Simulation summary

Q: What does PET-MAD-S 1.6 (machine-learned potential) give for Co2SbAsO2 in P21?
A: The incompressibility is 139 GPa.

Task: estimate the GGA-PBEsol result for ZrRhAs in F-43m.
Answer: incompressibility 164 GPa